At the rev-vdW-DF2 level, Si3H8 adsorbed on Ni/Si-terminated NiSi(111) precovered with 2.6 Si per nm² (1.16 nm² cell) (remark: this method missed its lab check on clean surfaces; an adsorbed state may be short-lived) shows a change in adsorption energy from the clean surface (positive if weaker) of 0.08 eV. At the rev-vdW-DF2 level, atomic oxygen bound to Ir(111) in the presence of 1.9 preadsorbed acac ligands per nm² (1.61 nm² cell, acac: acetylacetonate) (remark: this method missed its lab check on clean surfaces; the clean surface's cell may differ in width) shows a change in adsorption energy from the clean surface (positive if weaker) of -0.01 eV.